Calculated properties

Ba$_3$Al$_2$P$_4$(101) in Pnma, no. 62 (top layer 2 Ba, then Ba) was studied in r2SCAN+rVV10, where its outer atoms move out from slab middle (Ba) equals -0.37 Å.
Within DFT (r2SCAN), an intermetallic ErFe₄Al₈(110) slab in I4/mmm, No. 139 (outermost layer a half layer of Fe, subsurface 2 Al) is found to have an outer atoms move out from slab middle (Fe) of -0.15 Å.
The (111) surface of V3Sn in Pm-3n (ending in half a plane of V over Sn) was studied in DFT (r2SCAN), where its outer atoms move out from slab middle (V) equals -0.24 Å.
SrCuScTe$_2$S(011) in Cmcm, no. 63 (top layer Cu, then Te) was studied in DFT (r2SCAN), where its outer atoms move out from slab middle (Cu) equals -0.52 Å.